DFT results

| crystal | system | method | electron affinity (EA) [eV] |
|---|---|---|---|
| ScSe2 | neutral selenium vacancy (VSe) (3-fold site) in a sheet, supercell size: 36 atoms | r2SCAN meta-GGA | 4.35 |